DFT results

Calculations on a Ge–F defect pair (Ge_Si–F_C) in 4H-SiC (P63mc, no. 186) (4H polytype, charge -1, on the C site with 4 Si at 1.88 to 1.90 Å and the Si site with 4 C at 1.88 to 1.89 Å, atom: Si with 3 C at 1.85 Å and 3 Si at 2.50 to 2.52 Å, 2.5 Å from the defect) with DFT-r2SCAN yield a ground-state q_Bader(Si) of 1.95 e and a Si Bader charge variation ΔQ with respect to the perfect lattice of -0.81 e.